DFT results

Calculations on the etch step (*Ge)(*GeH)GeF2 + HF(g) + HF(g) → (*GeH)GeF3 + *GeH + HF(g) (HF breaking the Ge-Ge back bond, with a second HF as the proton's relay; once the site has reacted with 1 HF) on H-terminated Ge(110) (one H per surface Ge atom) (simulation cell of 1.36 nm²) with r2SCAN+rVV10 yield a bond length d_Ge–F in the product for the bond formed in the reaction of 1.74 angstrom and a bond length d_Ge–H in the product for the bond formed in the reaction of 1.54 angstrom.